Computed values

## Ag3CmF7 (No. 8)
r2SCAN results
site moments (Cm): 6.27 μB